Calculated properties

formula  space group  case  theory  remark  ΔE_f [eV]
Ca2Pt3Zn  R-3m  neutral H interstitial, 24-atom cell, from the pure elements  PBEsol  -  0.05
Mo4SSe3Te4  P1  neutral S-on-Mo antisite (next to 2 S, 2 Se and 2 Te), 24-atom cell, from the pure elements  LDA  doubtful: it includes the strain energy of another functional's geometry  3.65
Cd1 Te4 Zn3  R3m  neutral Cu at an interstitial site (Cu_i), 32-atom cell, from the pure elements  r²SCAN+D3(BJ)-ATM+SOC  doubtful: it includes the strain energy of another functional's geometry  2.22
Sc3O  P6322  neutral C interstitial, 24-atom cell, O-rich  HSE06  doubtful: it includes the strain energy of another functional's geometry  -1.23
Ca2 Hg1 I4  R-3m  neutral Ca vacancy defect (Vac_Ca), 28-atom cell, from the pure elements  MACE-MPA-0 (machine-learned potential)  doubtful: it includes the strain energy of another functional's geometry  4.88
Be2 P2 Sr1  I4/mmm  neutral P-on-Be antisite (P_Be), 25-atom cell, from the pure elements  r²SCAN+rVV10  -  3.99
Cu1 Mn1 Pd14  P4/mmm  neutral Pd vacancy defect (Vac_Pd) (site 3 of 5), 32-atom cell, from the pure elements  MS0  doubtful: it includes the strain energy of another functional's geometry  1.62
Mo5 Nb2 Ta1  I4/mmm  neutral Mo vacancy defect (Vac_Mo) (next to 2 Mo, 4 Nb and 2 Ta), 32-atom cell, from the pure elements  HSE06  doubtful: it includes the strain energy of another functional's geometry  3.82